Computed values

Compound; Symmetry; System; Theory; Remark; Result
dizirconium carbide; P-3m1; neutral Zr self-interstitial, supercell of 27 atoms; PBEsol; -; N(E) within ~0.4 eV of EF 0.861 states/eV per atom
Sc2Pd2Ge; C2/c; (100) surface, 8.5 Å film; AM05; doubtful: it includes the strain energy of another functional's geometry; surface energy γ 1.68 J/m²
Ca3Ni2Ga3; C2/m; (010) surface, 4.1 Å film; HSE06; doubtful; N(E) within ~0.2 eV of EF 0.547 states/eV per atom
V10Mo; C2/m; -; HSE06; -; theoretical bandgap 0.00 eV